At the HSE06@PBE level, BaBiO2Br (I4mm) (+2% uniaxial strain along [110], other dimensions held) shows a calculated electronic band gap of 2.8 eV.

According to HSEsol, CoHg5O6 (P3m1) has a net spin moment of 0.3 μB per atom.

At the DFT (PBEsol) level, ordered PbZr0.5Ti0.5O3 (P4/mmm) shows a calculated electronic band gap of 1.6 eV.

According to DFT (PBE), AlGaNSb (Pc) (+1% uniaxial strain along [001]) has a cell length a of 6.563 Å, a lattice constant b of 7.886 Å, a cell length c of 5.808 Å, a density ρ of 5.137 g/cm³, an average nearest-neighbor distance of 2.120 Å and a minimum first-shell coordination distance d_min of N of 1.904 Å.

At the SevenNet-l3i5 (machine-learned potential) level, NbMo7N8 (P3m1) (-3% uniaxial strain along [0001]) shows a ΔE vs. the undeformed cell of 11.62 meV atom⁻¹ and a uniaxial normal stress (compression negative) of -11.30 GPa.

According to DFT (r2SCAN), Ag2Cu2Al (Immm) (+1.2% biaxial strain in the (100) plane) has a maximum first-shell Al–neighbour separation r_max of 2.929 Å and an ε_⊥ (normal to the (100) plane) of -1.299 %.

At the PBE+D3(BJ) level, Hf2S2SeTe (P3m1) (+1.2% biaxial strain in the (0001) plane) shows an average DOS within approximately ±0.2 eV of the Fermi level of 0.302 states/eV per atom, a ΔE vs. the undeformed cell of 2.582 meV atom⁻¹ and a mean in-plane normal stress in the tension-positive convention of 1.627 GPa.

According to DFT (PBE), Nb3Co4B7 (Cmcm) has a ΔH_f of -0.6 eV atom⁻¹.